According to PET-MAD-S 1.6 (machine-learned potential), GaBPSb (space group P3m1) has a shear modulus (Hill average) of 60.18 GPa, a Young's modulus (Hill average) of 147.2 GPa, an elastic constant C11 of 181.9 GPa, an elastic constant C12 of 51.80 GPa, an elastic constant C13 of 26.31 GPa and an elastic constant C33 of 225.8 GPa.
At the GFN1-xTB (tight binding) level, In$_6$N$_5$P (space group P3m1) shows a shear modulus (Hill average) of 23.89 GPa, a Young's modulus (Hill average) of 64.40 GPa, an elastic constant C11 of 103.6 GPa, an elastic constant C12 of 51.95 GPa, an elastic constant C13 of 50.60 GPa and an elastic constant C33 of 124.2 GPa.
At the SevenNet-0 (machine-learned potential) level, ScInN$_2$ (space group P3m1) shows a shear modulus (Hill average) of 43.26 GPa, a Young's modulus (Hill average) of 117.3 GPa, an elastic constant C11 of 210.5 GPa, an elastic constant C12 of 117.6 GPa, an elastic constant C13 of 103.4 GPa and an elastic constant C33 of 163.0 GPa.
According to revPBE+D3, MgHg$_2$SeTe$_2$ (space group P3m1) has a shear modulus (Hill average) of 9.11 GPa, a Young's modulus (Hill average) of 25.61 GPa, an elastic constant C11 of 62.41 GPa, an elastic constant C12 of 42.51 GPa, an elastic constant C13 of 34.72 GPa and an elastic constant C33 of 59.76 GPa.